Simulation summary

crystal	symmetry	method	remark	ΔE_mix vs. P6/mmm CaCu5 and P6/mmm CaZn5 [meV/atom]
CaZn4Cu	Cmmm	DFT-PBEsol	doubtful	-23.52